We ran r²SCAN+rVV10 on ReTe2Cl4 (I-4, tetragonal) and found that its volume per atom is 28 Å3/atom.